Calculated properties

monoclinic Ba2VO4 [P21/c], gap: own, wavelength: 2000, pitch: 900, height: 1000 by Meep, on r2SCAN+U => metalens zone efficiency at 2000 nm 30 %